DFT results

When a sheet of RhTeBr (P21/m) (4 layers) is calculated with HSE06+D3, the average nearest-neighbour interatomic distance is 2.549 Å, the thickness excluding van der Waals radii is 27.09 Å and the average spacing between neighboring layers is 7.386 Å.